Computed values

Q: What does PBE give for a (110) slab of tetragonal WSi (P4/nmm)?
A: The E_surf is 2.34 J m⁻².

Task: estimate the PBE result for a (100) slab of cubic CeZr3 (Pm-3m).
Answer: E_surf 1.21 J m⁻²